Simulation summary

WAlO₄(110) in C2/m, 14.5 Å thick film by HSE03 (remark: doubtful: it includes the strain energy of another functional's geometry) => surface energy 1.51 J/m2